DFT results

a rutile-based superlattice of TiO2 and GeO2 layered parallel to the (100) plane (1 and 1 cation planes in turn, stress-free, space group Cmmm, the ideal rutile cell's axes) was studied in r²SCAN+rVV10 (remark: this method missed its lab check; undoped rutile TiO2 comes out much too soft), where its wavenumber of the soft transverse optical phonon polarised along a equals 247 cm^-1, its soft-mode frequency (E ∥ b) equals 247 cm^-1, its c-axis soft-mode frequency equals 125 cm^-1, its fraction of the a-axis ionic permittivity due to the soft mode equals 0.55, its fraction of the b-axis ionic permittivity due to the soft mode equals 0.55 and its fraction of the c-axis ionic permittivity due to the soft mode equals 0.75.

Within DFT (LDA), anatase TiO2 with 1 Ca for Ti and 1 O vacancy in 12 formula units (lowest arrangement found, stress-free, space group Cm, the ideal anatase cell's axes a ≤ b) (remark: the same calculation in r2SCAN+rVV10 missed its lab check) is found to have a wavenumber of the soft transverse optical phonon polarised along a of 276 cm^-1, a soft-mode frequency (E ∥ b) of 134 cm^-1, a c-axis soft-mode frequency of 329 cm^-1, a fraction of the a-axis ionic permittivity due to the soft mode of 0.31, a fraction of the b-axis ionic permittivity due to the soft mode of 0.22 and a fraction of the c-axis ionic permittivity due to the soft mode of 0.36.

Within DFT-PBEsol, rutile-type TiO2 with 2 substitutional Al on the Ti sublattice and 1 vacancy on the O sublattice per 16-formula-unit cell (one quasirandom arrangement, vanishing stress tensor, sp. gr. Cm, ideal rutile crystal axes labeled so that a ≤ b) (remark: the same calculation in r2SCAN+rVV10 missed its lab check; the cell is polar, so this may be a frozen ferroelectric's response; undoped rutile TiO2 comes out much too soft) is found to have a wavenumber of the soft transverse optical phonon polarised along a of 63 cm^-1, a soft-mode frequency (E ∥ b) of 63 cm^-1, a c-axis soft-mode frequency of 63 cm^-1, a fraction of the a-axis ionic permittivity due to the soft mode of 0.48, a fraction of the b-axis ionic permittivity due to the soft mode of 0.48 and a fraction of the c-axis ionic permittivity due to the soft mode of 0.10.

Ti-site co-substituted SrTiO3 perovskite (1 In + 1 Nb, 4-f.u. cell) (minimum-energy configuration among those sampled, fully optimized, P1 symmetry, a ≤ b ≤ c in pseudocubic notation) was studied in DFT (LDA) (remark: the same calculation in r2SCAN+rVV10 missed its lab check; functionals disagree on how polar it is; the cell is polar, so this may be a frozen ferroelectric's response; omits the quantum motion that keeps real SrTiO3 non-polar), where its wavenumber of the soft transverse optical phonon polarised along a equals 95 cm^-1, its soft-mode frequency (E ∥ b) equals 41 cm^-1, its c-axis soft-mode frequency equals 41 cm^-1, its fraction of the a-axis ionic permittivity due to the soft mode equals 0.30, its fraction of the b-axis ionic permittivity due to the soft mode equals 0.23 and its fraction of the c-axis ionic permittivity due to the soft mode equals 0.10.

Within r²SCAN+rVV10, TiO2 in the rutile structure with Ti partially replaced by Al and Ta (1 and 1, respectively, in 8 formula units) (minimum-energy arrangement among those tried, (110) film, biaxial in-plane strain = +2%, P1, ideal rutile coordinate system with a ≤ b) (remark: this method missed its lab check; for one orientation of the dopants; the cell is polar, so this may be a frozen ferroelectric's response; r2SCAN+rVV10 missed a lab check of how strain shifts anatase's soft mode; undoped rutile TiO2 comes out much too soft) is found to have a wavenumber of the soft transverse optical phonon polarised along a of 31 cm^-1, a soft-mode frequency (E ∥ b) of 31 cm^-1, a c-axis soft-mode frequency of 31 cm^-1, a fraction of the a-axis ionic permittivity due to the soft mode of 0.39, a fraction of the b-axis ionic permittivity due to the soft mode of 0.72 and a fraction of the c-axis ionic permittivity due to the soft mode of 0.12.

rutile TiO2 ((101) film at +0.5% biaxial strain, space group P1, the ideal rutile cell's axes) was studied in r²SCAN+rVV10 (remark: this method missed its lab check; its symmetry isn't settled; r2SCAN+rVV10 missed a lab check of how strain shifts anatase's soft mode; undoped rutile TiO2 comes out much too soft), where its wavenumber of the soft transverse optical phonon polarised along a equals 88 cm^-1, its soft-mode frequency (E ∥ b) equals 99 cm^-1, its c-axis soft-mode frequency equals 87 cm^-1, its fraction of the a-axis ionic permittivity due to the soft mode equals 0.32, its fraction of the b-axis ionic permittivity due to the soft mode equals 0.90 and its fraction of the c-axis ionic permittivity due to the soft mode equals 0.14.

Hf-site co-substituted SrHfO3 perovskite (1 Ga + 1 Ta, 8-f.u. cell) (stress-free P-1 structure, most stable ordering found, pseudocubic frame with a ≤ b ≤ c) was studied in r²SCAN+rVV10 (remark: this method missed its lab check), where its wavenumber of the soft transverse optical phonon polarised along a equals 203 cm^-1, its soft-mode frequency (E ∥ b) equals 197 cm^-1, its c-axis soft-mode frequency equals 189 cm^-1, its fraction of the a-axis ionic permittivity due to the soft mode equals 0.11, its fraction of the b-axis ionic permittivity due to the soft mode equals 0.10 and its fraction of the c-axis ionic permittivity due to the soft mode equals 0.16.

Within DFT-PBEsol, anatase TiO2 with 1 La for Ti and 1 interstitial Li in 8 formula units (lowest arrangement found, stress-free, space group P1, the ideal anatase cell's axes a ≤ b) (remark: the same calculation in r2SCAN+rVV10 missed its lab check; the cell is polar, so this may be a frozen ferroelectric's response) is found to have a wavenumber of the soft transverse optical phonon polarised along a of 242 cm^-1, a soft-mode frequency (E ∥ b) of 64 cm^-1, a c-axis soft-mode frequency of 342 cm^-1, a fraction of the a-axis ionic permittivity due to the soft mode of 0.26, a fraction of the b-axis ionic permittivity due to the soft mode of 0.10 and a fraction of the c-axis ionic permittivity due to the soft mode of 0.16.

Within DFT (LDA), the RP-type layered perovskite Sr4Ti3O10 ((001) film at -2% biaxial strain, space group Cmce, the ideal Ruddlesden-Popper cell's axes a ≤ b) (remark: the same calculation in r2SCAN+rVV10 missed its lab check; r2SCAN+rVV10 missed a lab check of how strain shifts anatase's soft mode) is found to have a wavenumber of the soft transverse optical phonon polarised along a of 158 cm^-1, a soft-mode frequency (E ∥ b) of 158 cm^-1, a c-axis soft-mode frequency of 207 cm^-1, a fraction of the a-axis ionic permittivity due to the soft mode of 0.22, a fraction of the b-axis ionic permittivity due to the soft mode of 0.22 and a fraction of the c-axis ionic permittivity due to the soft mode of 0.30.

perovskite SrTiO3 with 5 Ti replaced by Zr in a supercell of 8 formula units (P1, one SQS, σ_ij = 0, pseudocubic frame with a ≤ b ≤ c) was studied in r²SCAN+rVV10 (remark: this method missed its lab check; the cell is polar, so this may be a frozen ferroelectric's response; omits the quantum motion that keeps real SrTiO3 non-polar), where its wavenumber of the soft transverse optical phonon polarised along a equals 84 cm^-1, its soft-mode frequency (E ∥ b) equals 74 cm^-1, its c-axis soft-mode frequency equals 76 cm^-1, its fraction of the a-axis ionic permittivity due to the soft mode equals 0.08, its fraction of the b-axis ionic permittivity due to the soft mode equals 0.12 and its fraction of the c-axis ionic permittivity due to the soft mode equals 0.16.

Within r²SCAN+rVV10, CaZrO3 (perovskite) (epitaxial (001) film, +1% in-plane biaxial strain, P21/m symmetry, axes a_pc ≤ b_pc) (remark: this method missed its lab check; r2SCAN+rVV10 missed a lab check of how strain shifts anatase's soft mode) is found to have a wavenumber of the soft transverse optical phonon polarised along a of 122 cm^-1, a soft-mode frequency (E ∥ b) of 85 cm^-1, a c-axis soft-mode frequency of 177 cm^-1, a fraction of the a-axis ionic permittivity due to the soft mode of 0.16, a fraction of the b-axis ionic permittivity due to the soft mode of 0.64 and a fraction of the c-axis ionic permittivity due to the soft mode of 0.12.

SrTiO3 (perovskite) ((001) film at +3% biaxial strain, space group Ima2, pseudocubic axes a ≤ b) was studied in DFT (LDA) (remark: the same calculation in r2SCAN+rVV10 missed its lab check; the cell is polar, so this may be a frozen ferroelectric's response; r2SCAN+rVV10 missed a lab check of how strain shifts anatase's soft mode; omits the quantum motion that keeps real SrTiO3 non-polar), where its wavenumber of the soft transverse optical phonon polarised along a equals 65 cm^-1, its soft-mode frequency (E ∥ b) equals 65 cm^-1, its c-axis soft-mode frequency equals 78 cm^-1, its fraction of the a-axis ionic permittivity due to the soft mode equals 0.25, its fraction of the b-axis ionic permittivity due to the soft mode equals 0.25 and its fraction of the c-axis ionic permittivity due to the soft mode equals 0.13.

rutile TiO2 with 2 Al for Ti and 1 O vacancy in 8 formula units (lowest arrangement found, (100) film at -1% biaxial strain, space group P1, the ideal rutile cell's axes) was studied in r²SCAN+rVV10 (remark: this method missed its lab check; r2SCAN+rVV10 missed a lab check of how strain shifts anatase's soft mode; undoped rutile TiO2 comes out much too soft), where its wavenumber of the soft transverse optical phonon polarised along a equals 269 cm^-1, its soft-mode frequency (E ∥ b) equals 281 cm^-1, its c-axis soft-mode frequency equals 129 cm^-1, its fraction of the a-axis ionic permittivity due to the soft mode equals 0.10, its fraction of the b-axis ionic permittivity due to the soft mode equals 0.10 and its fraction of the c-axis ionic permittivity due to the soft mode equals 0.12.

Within r²SCAN+rVV10, rutile TiO2 with 4 Mg for Ti and 8 Ta for Ti in 12 formula units (lowest arrangement found, stress-free, space group P42/mnm, the ideal rutile cell's axes a ≤ b) (remark: this method missed its lab check; undoped rutile TiO2 comes out much too soft) is found to have a wavenumber of the soft transverse optical phonon polarised along a of 221 cm^-1, a soft-mode frequency (E ∥ b) of 221 cm^-1, a c-axis soft-mode frequency of 292 cm^-1, a fraction of the a-axis ionic permittivity due to the soft mode of 0.74, a fraction of the b-axis ionic permittivity due to the soft mode of 0.74 and a fraction of the c-axis ionic permittivity due to the soft mode of 0.92.

anatase-type TiO2 with Ti-site co-doping by 4 In and 4 Ta per 8 formula units (stress-free P2/c cell, most stable atomic arrangement found, axes from the ideal anatase unit cell (a ≤ b)) was studied in DFT (LDA) (remark: the same calculation in r2SCAN+rVV10 missed its lab check), where its wavenumber of the soft transverse optical phonon polarised along a equals 215 cm^-1, its soft-mode frequency (E ∥ b) equals 215 cm^-1, its c-axis soft-mode frequency equals 275 cm^-1, its fraction of the a-axis ionic permittivity due to the soft mode equals 0.12, its fraction of the b-axis ionic permittivity due to the soft mode equals 0.12 and its fraction of the c-axis ionic permittivity due to the soft mode equals 0.11.

Within DFT-PBEsol, rutile TiO2 with 3 Sn for Ti in 8 formula units (one quasi-random cell, stress-free, space group C2, the ideal rutile cell's axes a ≤ b) (remark: the same calculation in r2SCAN+rVV10 missed its lab check; functionals give different space groups; the cell is polar, so this may be a frozen ferroelectric's response; undoped rutile TiO2 comes out much too soft) is found to have a wavenumber of the soft transverse optical phonon polarised along a of 186 cm^-1, a soft-mode frequency (E ∥ b) of 186 cm^-1, a c-axis soft-mode frequency of 131 cm^-1, a fraction of the a-axis ionic permittivity due to the soft mode of 0.20, a fraction of the b-axis ionic permittivity due to the soft mode of 0.20 and a fraction of the c-axis ionic permittivity due to the soft mode of 0.11.